DFT results

trigonal Ca2YS3 (P-3m1), +1.5% uniaxial strain along [0001] by HSE06 → electronic density of states near the Fermi level (within about 0.2 eV) 0.199 states/eV per atom, strain energy per atom 1.560 meV per atom, longitudinal stress in uniaxial tension (+) or compression (−) 1.506 GPa